Calculated properties

spinel Ni₂GeO₄, Rh on the Ge site, 1/4 substitution by HSE06 hybrid DFT (remark: doubtful) => computed maximum gap around the Fermi energy 1.396 eV